Calculations on negative charge carriers (e⁻) in C8H4N4O2Pb (C2221, no. 20) with r2SCAN + SOC (remark: The electrons are so heavy that they may hop rather than move in bands, which the calculation assumes) yield a Seebeck coefficient S at T = 900 K and doping concentration 1e+18 cm⁻³ of -785 uV/K, a Seebeck coefficient S at T = 900 K and doping concentration 1e+19 cm⁻³ of -587 uV/K, a Seebeck coefficient S at T = 900 K and doping concentration 1e+20 cm⁻³ of -388 uV/K and a Seebeck coefficient S at T = 900 K and doping concentration 1e+21 cm⁻³ of -187 uV/K. With PBEsol, we obtain for Fe2Gd5B6 (R-3m, no. 166) an electrical resistivity at 300 K of 68.0 μΩ-cm. Calculations on ZnNi4Ti3 (R-3m, no. 166) with r2SCAN yield a transition temperature T_c calculated with μ* set to 0.10 of 6.3 K and a transition temperature T_c calculated with μ* set to 0.16 of 3.9 K. With r2SCAN and r2SCAN+rVV10, we obtain for PbAgOBr (P4/nmm, no. 129) (remark: has imaginary modes) a high-frequency dielectric constant ε_∞ of 4.57, a refractive index of 2.14, a double refraction of 0.045, a reflectance in the transparent region below the gap of 0.131, a high-frequency polarizability α_∞ of 13.7 Å³ per formula unit and a maximum polar LO phonon wavenumber of 506 1/cm. Calculations on YbLaS3 (Pnma, no. 62) (at 600 K) with r2SCAN yield an intragrain lattice thermal conductivity along a for a grain size of 100 nm of 0.87 W m-1 K-1, a κ_L along b in a single 100 nm grain of 0.69 W m-1 K-1 and a grain-interior phonon thermal conductivity parallel to c at 100 nm grain size of 0.65 W m-1 K-1. Calculations on KHoC2O6 (C2/c, no. 15) with r2SCAN yield a C rms displacement from equilibrium along a, ⟨u_a²⟩^(1/2), at 298 K of 0.094 Å, a root mean square displacement (RMSD) of C along the crystallographic b axis at 298 K of 0.093 Å, a u_rms of C along c at 298 K of 0.103 Å, an O rms displacement from equilibrium along a, ⟨u_a²⟩^(1/2), at 298 K of 0.127 Å, a root mean square displacement (RMSD) of O along the crystallographic b axis at 298 K of 0.121 Å and a u_rms of O along c at 298 K of 0.138 Å. With r2SCAN+rVV10, we obtain for rhombohedral Bi2Te3 (R-3m) a first moment of the normalized bismuth partial phonon density of states of 69 1/cm and a first moment of the normalized tellurium partial phonon density of states of 92 1/cm. Calculations on AlCuCa2O5 (Ima2, no. 46) (at 300 K) with r2SCAN yield an ω at 50% κ_ph accumulation of 77 1/cm and an ω at 90% κ_ph accumulation of 300 1/cm. With r2SCAN + SOC, we obtain for electrons in C8H16Au2N8Zn (C2/m) a Seebeck coefficient S at T = 600 K and doping concentration 1e+18 cm⁻³ of -624 uV/K, a Seebeck coefficient S at T = 600 K and doping concentration 1e+19 cm⁻³ of -426 uV/K, a Seebeck coefficient S at T = 600 K and doping concentration 1e+20 cm⁻³ of -230 uV/K and a Seebeck coefficient S at T = 600 K and doping concentration 1e+21 cm⁻³ of -34 uV/K. With r2SCAN+rVV10, we obtain for tetragonal AgTmTe2 a one-dimensional rms displacement of Ag atoms at 298 K of 0.156 Å, a one-dimensional rms displacement of Tm atoms at 298 K of 0.105 Å and a one-dimensional rms displacement of Te atoms at 298 K of 0.107 Å. Calculations on ordered Sn0.25Ge0.5Si0.25 (I-42d, no. 122) (at 600 K) with r2SCAN yield a lattice thermal conductivity along the a axis of 14 W m-1 K-1, a lattice thermal conductivity along the b axis of 14 W m-1 K-1 and a κ_L,c of 12 W m-1 K-1. With r2SCAN, we obtain for Li2O2 (Pnma, no. 62) a high-frequency dielectric constant ε_∞ of 2.74, a vibrational part of the static dielectric constant of 5.73, a refractive index of 1.65, a double refraction of 0.308, a reflectance in the transparent region below the gap of 0.061 and a high-frequency polarizability α_∞ of 2.82 Å³ per formula unit. Calculations on Sn2Bi2Se5 (P-3m1, no. 164) with r2SCAN + SOC (remark: The undoped crystal's own electrons and holes change the coefficient by 10 μV/K or more up to 10¹⁹ per cm³ at 300 K, up to 10²⁰ at 600 K and up to 10²⁰ at 900 K, and the second set's often at heavier doping and lower temperature too. Those values hang on the gap, and on giving electrons and holes the same relaxation time. r2SCAN usually makes a gap too narrow. HSE06 gives these bands a gap of 0.14 eV) yield an undoped thermopower at room temperature with ∇T along a of 41 uV/K, an undoped thermopower at 600 K with ∇T along a of 65 uV/K, an undoped thermopower at 900 K with ∇T along a of 46 uV/K, an intrinsic c-axis thermopower at room temperature of 213 uV/K, an intrinsic c-axis thermopower at 600 K of 260 uV/K and an intrinsic c-axis thermopower at 900 K of 247 uV/K. Calculations on hole-type charge carriers in sillimanite (Al2SiO5) with HSE06 + SOC yield a Seebeck coefficient S at room temperature and doping concentration 1e+18 cm⁻³ of 722 uV/K, a Seebeck coefficient S at room temperature and doping concentration 1e+19 cm⁻³ of 524 uV/K, a Seebeck coefficient S at room temperature and doping concentration 1e+20 cm⁻³ of 327 uV/K and a Seebeck coefficient S at room temperature and doping concentration 1e+21 cm⁻³ of 142 uV/K. With r2SCAN, we obtain for Mg2GaPN4 (Pmn21) an electron Fröhlich parameter α_e of 0.801, an electron polaron stabilization energy of 76 meV, a polaron mass for electrons of 0.38 m_e and an average longitudinal optical (LO) phonon energy of 94 meV. With r2SCAN, we obtain for Cu3P2O8 (P-1, no. 2) (at 300 K) a lattice contribution to the thermal conductivity of 5.5 W m-1 K-1, a lattice thermal conductivity κ_l in the absence of isotopic disorder of 5.6 W m-1 K-1, a lattice thermal conductivity including grain-boundary scattering (100 nm grains) of 4.0 W m-1 K-1, a lattice contribution to the thermal diffusivity of 2.2 mm²/s, a volumetric specific heat at constant volume of 2.56 MJ/(m³ K) and a heat-capacity-weighted anharmonic phonon linewidth as a percentage of frequency of 2.0.